Mg₂Zr₂PdPt₃ in Imm2 by DFT-HSE06 => enthalpy of formation -1.02 eV atom⁻¹
CsAcSSe in R3m by DFT-PBEsol => enthalpy of formation -1.82 eV atom⁻¹
Cr₂Mn in P3̄m1 by r2SCAN+rVV10 (remark: doubtful: a missing or small moment may come from starting with too little spin, or none) => enthalpy of formation 0.31 eV atom⁻¹
Sc₄FeCoSi₂Ge₂ in Cm by DFT-r2SCAN => enthalpy of formation -0.78 eV atom⁻¹
La₆HfSc₂ in Immm by DFT-PBEsol => enthalpy of formation 0.10 eV atom⁻¹
Mg₆Ir₂Ag in P3̄m1 by DFT (LDA) (remark: doubtful: it includes the strain energy of another functional's geometry) => enthalpy of formation -0.26 eV atom⁻¹
ilmenite-type SnTiO₃ by rVV10 => enthalpy of formation -2.52 eV atom⁻¹
LaSn₂O₆ in I4̄2m by DFT-PBEsol => enthalpy of formation -1.90 eV atom⁻¹
ordered Ba₀.₅Sr₀.₅RuIrO₆ in C2 by DFT-r2SCAN (remark: doubtful) => enthalpy of formation -1.54 eV atom⁻¹
MnFePt₂Ni₈ in C2/m by DFT-HSE06 => enthalpy of formation -0.32 eV atom⁻¹
ZrIr₂Ni in P4/mmm by DFT-PBEsol => enthalpy of formation -0.63 eV atom⁻¹
ScAl₂B₃N₆ in P31m by vdW-DF3-opt2 => enthalpy of formation -1.03 eV atom⁻¹
YScFe₂CGe₂ in Cm by DFT-PBEsol => enthalpy of formation -0.67 eV atom⁻¹
CaHfN₂ in R3̄m by WC (remark: doubtful: it includes the strain energy of another functional's geometry) => enthalpy of formation -2.00 eV atom⁻¹
AuAg₂ in Immm by MS0 (remark: doubtful: it includes the strain energy of another functional's geometry) => enthalpy of formation -0.05 eV atom⁻¹
RbNiBr3 in P63/mmc by DFT-PBEsol (remark: not the ground state) => enthalpy of formation -1.05 eV atom⁻¹